Compound & Functional & Remark & Electron barrier [eV] & Hole barrier [eV] & experimental value \\
\hline
AuSn$_4$ (001) [Ccce]/La$_2$O$_3$ (0001) [P$\bar{3}$m1] contact & r²SCAN+rVV10 with HSE06 band edges & this method failed a lab check: a barrier's change between two metals on one substrate & 2.39 & 2.88 & - \\
AlGaN$_2$ (10$\bar{1}$0) covered by YZn & r²SCAN with HSE06 band edges & this method failed its lab check & 2.33 & 1.85 & - \\
Zr (10$\bar{1}$1) [P6$_3$/mmc]/Y$_3$Al$_5$O$_{12}$ (110) [Ia$\bar{3}$d] contact & r²SCAN+rVV10 with HSE06 band edges & this method failed a lab check: a barrier's change between two metals on one substrate & 1.31 & 4.94 & - \\
β-Ga$_2$O$_3$ (100) covered by Na & r²SCAN with HSE06 band edges & this method failed its lab check & 0.12 & 4.07 & - \\
LaPb$_3$ (110) [Pm$\bar{3}$m]/Ca$_3$AsN (100) [Pnma] contact & r²SCAN+rVV10 with HSE06 band edges & this method failed a lab check: a barrier's change between two metals on one substrate & 0.96 & 0.67 & - \\
PtCoO$_2$ (0001) [R$\bar{3}$m]/HfO$_2$ (210) [Pca2$_1$] contact & r²SCAN+rVV10 with HSE06 band edges & this method failed a lab check: a barrier's change between two metals on one substrate & 2.53 & 3.51 & - \\
MoSi$_2$ (001) [I4/mmm]/SiO$_2$ (001) [P4$_1$2$_1$2] contact & r²SCAN+rVV10 with HSE06 band edges & this method failed a lab check: a barrier's change between two metals on one substrate & 3.37 & 4.18 & - \\
ZnO (000$\bar{1}$) covered by AuGa$_2$ & r²SCAN with HSE06 band edges & this method failed its lab check & -0.12 & 2.62 & - \\
Si (111) covered by CoSi$_2$, with interfacial Au & r²SCAN with HSE06 band edges & this method failed its lab check & 0.79 & 0.33 & - \\
Fe (110) [Im$\bar{3}$m]/Zr$_3$GeO$_8$ (103) [I$\bar{4}$2m] contact & r²SCAN+rVV10 with HSE06 band edges & this method failed a lab check: a barrier's change between two metals on one substrate & 1.50 & 4.21 & - \\
Fm-3m ThN(100) on P63mc CdSe(11-20) & r²SCAN+rVV10 with HSE06 band edges & this method failed a lab check: a barrier's change between two metals on one substrate & 0.33 & 1.13 & - \\
GaN (000$\bar{1}$) covered by CrB & r²SCAN with HSE06 band edges & this method failed its lab check & 0.54 & 2.61 & - \\
RhGe on AlGaSb2(110) & r²SCAN with HSE06 band edges & this method failed a lab check: a barrier's change between two contacts on one III–V crystal; this method failed a lab check: a barrier's change between two nitrides or other such compounds on Si or Ge & 0.55 & 0.29 & - \\
GaN (0001) covered by TiNi & r²SCAN with HSE06 band edges & this method failed its lab check & 0.03 & 3.12 & - \\
NiAl (110) [Pm$\bar{3}$m]/LaOF (101) [P4/nmm] contact & r²SCAN+rVV10 with HSE06 band edges & this method failed a lab check: a barrier's change between two metals on one substrate & 2.99 & 3.40 & - \\
Si (001) covered by CaSi, with interfacial W & r²SCAN with HSE06 band edges & this method failed its lab check & 0.68 & 0.44 & - \\
Nb (100) [Im$\bar{3}$m]/Sr$_3$SiO (010) [Pnma] contact & r²SCAN+rVV10 with HSE06 band edges & this method failed a lab check: a barrier's change between two metals on one substrate & 0.58 & 0.11 & - \\
ScB$_2$ (10$\bar{1}$1) [P6/mmm]/GdGaO$_3$ (001) [Pnma] contact & r²SCAN+rVV10 with HSE06 band edges & this method failed a lab check: a barrier's change between two metals on one substrate; 4f levels left out & 1.80 & 4.02 & - \\
GaN (0001) covered by MoP & r²SCAN with HSE06 band edges & this method failed its lab check & 0.92 & 2.24 & - \\
Si (110) covered by Hf$_5$Si$_3$, with interfacial H & r²SCAN with HSE06 band edges & this method failed its lab check & 0.45 & 0.67 & - \\
TiSi$_2$ (001) [Cmcm]/CuInSe$_2$ (110) [I$\bar{4}$2d] contact & r²SCAN+rVV10 with HSE06 band edges & this method failed a lab check: a barrier's change between two metals on one substrate & -0.39 & 1.14 & - \\
F-terminated diamond (111) covered by Zr$_5$Ge$_3$ & r²SCAN with HSE06 band edges & this method failed its lab check & 0.28 & 5.02 & - \\
Sb (0001) [R$\bar{3}$m]/BaTiF$_6$ (11$\bar{2}$0) [R$\bar{3}$m] contact & r²SCAN+rVV10 with HSE06 band edges & this method failed a lab check: a barrier's change between two metals on one substrate & 0.65 & 5.99 & - \\
CdS (000$\bar{1}$) covered by Pd & r²SCAN with HSE06 band edges & this method failed a lab check: a barrier's change between two contacts on one III–V crystal; this method failed a lab check: a barrier's change between two nitrides or other such compounds on Si or Ge & 0.35 & 1.81 & Pd on CdS: Schottky barrier for electrons 0.62 eV (300 K) \\